| formula | method | shortest Zn–Mo bond length between adsorbate and surface [Å] | shortest N–Mo bond length between adsorbate and surface [Å] | Zn–C bond length in the adsorbate [Å] | adsorbate C–C bond length [Å] | Zn–N bond length in the adsorbate [Å] | C–N bond length in the adsorbate [Å] |
|---|---|---|---|---|---|---|---|
| Zn(N(CH3)2)(C2H5) adsorbed on Mo(110) | rev-vdW-DF2 | 2.76 | 2.07 | 1.98 | 1.53 | 2.36 | 1.47 |